DFT results

r²SCAN+rVV10 run on bare Cu(111), inhibitor layer of diethyl sulfide (bound by Et2S → C4H9S* + ½ H2), 1.48 nm² cell, 0.7 molecules per nm² finished: surface coverage θ from the molecules' van der Waals radii = 0.22, diameter of the largest gap in the layer = 8.3 Å, mean height of the topmost atoms of the molecules above the surface = 4.3 Å
r²SCAN+rVV10 run on a-Si3N4 with an areal density of 4.3 per nm² for NH2 and 4.3 per nm² for NH, inhibitor layer of ethanol (bound by EtOH → C2H5O* + H*, opening a bond of the surface), surface cell area 1.16 nm², 0.9 molecules nm⁻² (remark: one patch of a glass that a learned potential made; sensitive to the site; the slab has a lower form; this layer may not form) finished: surface coverage θ from the molecules' van der Waals radii = 0.20, diameter of the largest gap in the layer = 8.1 Å, mean height of the topmost atoms of the molecules above the surface = 3.1 Å